c-[C(CH₂CH₃)CH₂CH₂CH₂CH] adsorbed on NiAl(100) with Al termination by detailed balance with unit sticking on rev-vdW-DF2 (remark: this method missed its lab check on binding energies) -> log10 k_des(200 °C) in s⁻¹ 0.0, log10 k_des(300 °C) in s⁻¹ 3.2, log10 k_des(400 °C) in s⁻¹ 5.4